DFT results

Crystal; System; Method; Remark; Result
amorphous Ga-Zn oxide (Ga:Zn = 1:1); "O atom (bonded to 1 Ga and 2 Zn; 2.53 Å from the defect) at interstitial H (charge -1; as H on metal; nearest metals Ga at 1.6 Å, Zn at 2.4 Å, Ga at 3.0 Å, Ga at 3.2 Å and Zn at 3.3 Å)"; r2SCAN; "such values missed their lab check; a learned potential made the glass; usually not the lowest form at this charge"; "quadrupole coupling C_Q of ¹⁷O 5.50 MHz; field-gradient asymmetry η 0.70"
ZnCl2···SiCl2 reactant complex on the gas-phase insertion pathway to Zn(SiCl3)Cl; in the singlet electronic state; PBE0-D3(BJ)//ωB97X-D3(BJ); not checked against measurements; enthalpy at 298 K relative to the separated reactants -83.4 kJ/mol